At the r²SCAN level, CaGa2Si2O8 [C2/c] shows a volume per atom of 13.5 Å³/atom.
At the r²SCAN+rVV10 level, In31MoTe16Se32 [Cm] shows a volume per atom of 33.6 Å³/atom.
At the r²SCAN level, the Zr8O3N2(001) surface [C2/m] shows a work function Φ of 3.76 eV.
According to the study of a defect in HSE06 (with r²SCAN+rVV10's lattice and size correction), Sb vacancy in Ba2ZnSb2 [Ibam] has a distance of the deepest V_Sb transition level from the closest band edge in HSE06 of 0.11 eV.
According to r²SCAN, the (110) surface of CsYCdSe3 [Cmcm] has a surface energy per unit area of 0.41 J/m^2.
According to r²SCAN, Hf8C4N [R-3m] has a formation energy of -0.98 eV per atom.
According to PBEsol, the Ba2Pb(AsO4)2(11-26) surface [R-3m] has a surface energy per unit area of 0.53 J/m^2.
At the r²SCAN level, CdZnTe2 [C2/m] shows a calculated density of 6.74 g cm⁻³, an energy relative to the most stable decomposition products of 253 meV atom⁻¹ and an E_coh of 2.09 eV per atom.
At the r²SCAN level, Ag2CdGeSeS3 [Cm] shows a calculated density of 5.03 g cm⁻³, an energy relative to the most stable decomposition products of 15 meV atom⁻¹ and an E_coh of 3.17 eV per atom.
According to r²SCAN+U, K2MnF6 [Fm-3m] (remark: the magnetic order is undecided) has a maximum magnetic moment on an individual atom of 2.50 μB, a Js of 0.00 T and a FM stabilisation energy against the most favourable competing order of 0.0 meV per magnetic atom.
According to the study of a defect (r²SCAN, along one configuration coordinate), Ta-site W (WTa) in Li5TaO5 [C2/m] has a defect emission linewidth (FWHM) at room temperature of 0.76 eV and a HR factor of the defect of 11.4.
At the r²SCAN level, a F interstitial defect (F_i) in ErNi2Al3 [P6/mmm] (remark: 4f moments left out) shows a binding energy for single-F insertion of 4.09 eV, a partial atomic volume of a single added F atom of 3.9 Å^3 and a ΔM_tot of the cell on adding one F atom of 0.00 μB.